Simulation summary

Calculations on one impact of a neutral 25 eV Ar atom on clean W(110) (incident along the normal, on a line that passes 1.57 Å from W at the top and 1.69 Å from W at the top, slab at 0 K, at the moment of the greatest force on the projectile) with r2SCAN molecular dynamics (remark: one trajectory, not a mean) yield a force on the projectile of 25.7 eV/Å, a distance from the projectile to the nearest W atom of 1.80 Å, a depth of the projectile (below the host's highest atom, negative above it) of -0.75 Å and a kinetic energy of the projectile of 8.43 eV.
With r2SCAN molecular dynamics, we obtain for one impact of a neutral 6.8 eV Xe atom on clean Pt(111) (incident at 45° from the normal, on a line that passes 1.61 Å from Pt at the top and 0.84 Å from Pt at the top, slab at 0 K, at the moment of the greatest force on the projectile) (remark: one trajectory, not a mean) a force on the projectile of 10.3 eV/Å, a distance from the projectile to the nearest Pt atom of 2.19 Å, a depth of the projectile (below the host's highest atom, negative above it) of -2.10 Å and a kinetic energy of the projectile of 4.05 eV.